First-principles data

PBEsol0 run on Bi4AsO4Br (space group C2/m), at 2 GPa finished: calculated direct gap E_g,dir = 1.297 eV
vdW-DF-cx run on monoclinic Ge₂SiC (space group Cm), uniaxial strain ∥ [001]: +3% finished: density of states within about 0.2 eV of the Fermi energy = 0.093 states/eV per atom
PBE0@PBE run on Sr2Ca2As2O (space group Cmm2) finished: calculated band gap = 2.70 eV
DFT-PBE run on orthorhombic RhCu (space group Cmmm), at 3 gigapascals finished: mean atomic volume = 13.2 A^3/atom
PET-OMat-S (machine-learned potential) run on trigonal HfZr₂CN₂ (space group P3m1) (remark: without LO-TO splitting) finished: highest-frequency Γ mode without LO–TO splitting = 580 cm⁻¹
DFT-PBE run on monoclinic SiGe (space group P2₁/m), ε_biax = -2.4% in the (001) plane finished: ΔE vs. the undeformed cell = 14.40 meV per atom, mean in-plane stress (negative in compression) = -4.439 GPa
DFT-PBEsol run on hexagonal ZrRuBi (space group P6̄2m), at 4 gigapascals finished: mean atomic volume = 19.2 A^3/atom
DFT-PBEsol run on orthorhombic HfSnS₄ (space group Cmmm), ε_biax = -1.5% in the (001) plane finished: mean atomic volume = 22.1 A^3/atom